DFT results

hydroxylated m-HfO2(-111) (2.3 terminal OH/nm², 2.3 bridging OH/nm²), reaction O-H* + HfCl4 → O-HfCl3* + HCl at a full inhibitor layer of aniline (bound by aniline + OH* → C6H6N* + H2O; 4.6 per nm²), less one molecule per cell,, 1.31 nm² periodic slab model by r²SCAN+rVV10 (remark: not checked against measurements) → apparent barrier (transition state vs. separated reactants) 0.23 eV, energy barrier with respect to the adsorbed state 0.91 eV, shift of the transition-state energy by the inhibitor, inhibited less uninhibited surface, each at its best site 2.72 eV, reaction energy from the separated reactants to the adsorbed products 0.17 eV, reaction energy to the fully separated products, referenced to the separated reactants -0.38 eV
amorphous SiO2 with 4.1×10¹⁴ OH/cm², reaction O-H* + Ta(NtBu)(NMe2)3 → O-Ta(NHtBu)(NMe2)3* (Ta(NtBu)(NMe2)3 = (tert-butylimido)tris(dimethylamido)tantalum) at a full inhibitor layer of (dimethylamino)trimethylsilane (bound by SiMe3(NMe2) + H* → SiC3H9* + C2H7N; 2.8 per nm²), less one molecule per cell,, lateral cell area 1.45 nm², under 10 Pa of gas by transition-state theory on r²SCAN+rVV10 (remark: not checked against measurements; one patch of a glass that a learned potential made; the product can fall back, so it assumes a further step that takes 1 s; the slab has a lower form; with estimated vibrations) → log10 of the net turnover frequency in s⁻¹ at 150 °C, neglecting competing reactions -3.4, log10 of the net turnover frequency in s⁻¹ at 250 °C, neglecting competing reactions -6.1, log10 of the net turnover frequency in s⁻¹ at 350 °C, neglecting competing reactions -7.9
clean Ru(0001) surface, reaction Ru(acac)3 → Ru(acac)2* + acac* (Ru(acac)3 = tris(acetylacetonato)ruthenium) at a full inhibitor layer of bis(dimethylamino)dimethylsilane (bound by SiMe2(NMe2)2 → SiC6H17N2* + ½ H2; 1.9 per nm²), less one molecule per cell,, lateral cell area 1.57 nm², under 10 Pa of gas by transition-state theory on optB88-vdW//r²SCAN+rVV10 (remark: not checked against measurements; from a constrained structure, not a true saddle; the top may be a constrained point on the way into the layer; with estimated vibrations) → log10(k/s⁻¹) from the adsorbed state at 250 °C -6.6
clean Cu(111) surface, reaction C3H7O* → C3H7* + O* at a full inhibitor layer of isopropanol (bound by iPrOH → C3H7O* + ½ H2; 3.4 per nm²), 1.48 nm² periodic slab model by transition-state theory on r²SCAN+rVV10 (remark: this method missed its lab check on layers' densities and losses; the product can fall back, so it assumes a further step that takes 1 s; the products may lie far above their lowest places; with estimated vibrations) → log10 of the net turnover frequency in s⁻¹ at 150 °C, neglecting competing reactions -13.9, log10 of the net turnover frequency in s⁻¹ at 250 °C, neglecting competing reactions -11.2, log10 of the net turnover frequency in s⁻¹ at 350 °C, neglecting competing reactions -9.4, log10 of the net turnover frequency in s⁻¹ at 450 °C, neglecting competing reactions -8.0
hydroxylated h-La2O3(0001) with 10.0 OH nm⁻², (cyclopentadienyl)tris(dimethylamido)hafnium adsorbed, 1.20 nm² periodic slab model by transition-state theory on ωB97M-V//r²SCAN+rVV10 (remark: not checked against measurements; includes a rearrangement of the surface; the slab has a lower form; the surface has many forms, and lower ones may exist) → Arrhenius desorption activation energy of the intact molecule at 250 °C 1.33 eV, base-10 logarithm of the rate constant for desorption of the intact molecule in s⁻¹ at 150 °C 7.1, base-10 logarithm of the rate constant for desorption of the intact molecule in s⁻¹ at 250 °C 10.1, base-10 logarithm of the rate constant for desorption of the intact molecule in s⁻¹ at 350 °C 12.2
W(110) with a (2×1) array of threefold-coordinated O adatoms at a coverage of 0.5 ML, reaction RuO4 → RuO3* + O*, 1.13 nm² periodic slab model by r²SCAN+rVV10 (remark: other bonds change too) → d_TS(Ru–O) of the bond cleaved in the reaction 2.55 Å, lower bound on ν_imag of the transition state 27 cm-1, ZPE(TS) − ZPE(separated reactants) -0.02 eV
pristine TiN(100), reaction [C6H6N]* + AlHMe2 → Me* + [C6H6N]AlHMe* (AlHMe2 = hydridodimethylaluminium) at a full inhibitor layer of aniline (bound by aniline → C6H6N* + ½ H2; 4.5 per nm²), less one molecule per cell,, lateral cell area 1.78 nm², under 10 Pa of gas by transition-state theory on r²SCAN+rVV10 (remark: not checked against measurements; a lower path may exist; from a constrained structure, not a true saddle; its electronic state is in doubt; the top may be a constrained point on the way into the layer; the top of the way in, as none of the reaction's own was located; with estimated vibrations) → Arrhenius activation energy of the reaction from the adsorbed state at 250 °C 1.87 eV, log10 of the forward prefactor in s⁻¹ at 250 °C, with the adsorbed state as the initial state 16.1, log10(k/s⁻¹) from the adsorbed state at 250 °C -1.9, log10 of the gross forward rate per site in s⁻¹ at 250 °C, not corrected for the reverse reaction -1.9
NH2- and H-passivated Si(100)-(2×1) with one of each on every dimer and the NH2 groups lined up on a single side of the row, reaction MoO2Cl2 → MoOCl2* + O*, 1.18 nm² periodic slab model by rev-vdW-DF2//r²SCAN+rVV10 (remark: not checked against measurements; its electronic state is in doubt) → reaction energy to the adsorbed products relative to the separated reactants (annealed surface) -2.05 eV